LaAcGaN3 (C2/c) was studied in r2SCAN+rVV10, where its G-modulus equals 61 GPa and its E equals 159 GPa.
Within r²SCAN, Pd3Au8In(10-11) surface (P3m1) is found to have a surface energy σ of 1.06 J/m2.
Within r2SCAN+rVV10, the (11-20) surface of KCuIn2S4 (R3m) is found to have a surface energy σ of 0.49 J/m2.
Ta4Bi2P3 (P63/mmc) was studied in r2SCAN+D4, where its magnetic moment equals 0.00 μB/atom.
Mo2AlB2(110) surface (P4/mbm) was studied in r²SCAN, where its vacuum work function equals 3.99 eV.
Within r2SCAN+rVV10, La9C56 (C2/m) is found to have a ρ of 4.05 g/cm³, an E_hull (compound itself excluded from the hull) of 27 meV per atom, an E_coh of 7.36 eV atom⁻¹ and a Fermi-level density of states of 0.24 per eV per atom.
CuSiO3 (P2/m) was studied in r2SCAN+U+rVV10, where its bulk elastic modulus equals 39 GPa.
Within r2SCAN+rVV10, TlRhO2(OH)2 (Pm) is found to have a mean atomic volume of 10.6 Å³/atom.
Within r²SCAN, CaBiZnVO6(111) surface (Pnma) is found to have a surface energy σ of 0.79 J/m2.
Within r²SCAN, RbHfZr2TaN5 (R3m) is found to have a mean atomic volume of 13.1 Å³/atom.
Within HSE06, Zn7Ge(SH)8Cl8 (P1) is found to have a calculated energy band gap of 4.42 eV.
Within r2SCAN+rVV10, InGa3S6 (Pc) is found to have a ΔHf of -0.78 eV atom⁻¹.